{"formula": "Bi2SbTe(11-20) surface", "sg": "R-3m", "case": "9.2 Å film", "xc": "r2SCAN", "work function [eV]": 4.24}
{"formula": "TaGe2", "sg": "P3112", "xc": "SOGGA", "DOS within ~0.4 eV of EF [states/eV per atom]": 0.322}
{"formula": "SnKFI2", "sg": "P21/m", "xc": "HSE06+D3", "theoretical E_gap [eV]": 3.35}
{"formula": "Co2Fe7(10-10) surface", "sg": "P-3m1", "case": "3.4 Å film", "xc": "PBEsol", "remark": "doubtful", "DOS within ~0.2 eV of EF [states/eV per atom]": 0.931, "spin polarization ratio near the Fermi energy [%]": -54.23}
{"formula": "Ta2Zr3C5", "case": "thin film exposing the (100) face, about 14 Å thick ({211} on the underlying cubic axes), with Cr for the outermost Ta", "xc": "PBEsol", "work function [eV]": 5.07}
{"formula": "Cd2BeSeTe2(0 1 0) surface", "sg": "Imm2", "case": "4.3 Å film", "xc": "TASK", "electron affinity [eV]": 2.00}
{"formula": "Ba2MgAu", "sg": "R3m", "case": "(11-20) surface, 4.7 Å film", "xc": "HISS", "remark": "doubtful", "DOS within ~0.2 eV of EF [states/eV per atom]": 0.773}
{"formula": "AlSc2YN4", "sg": "R-3m", "case": "neutral vacant aluminum site, 32-atom cell", "xc": "PBEsol", "remark": "doubtful: the moment doesn't fit the electron count, so bands are partly filled on this k-mesh", "cell spin magnetic moment [μ_B]": 1.101, "largest on-site spin moment [μ_B]": 0.154}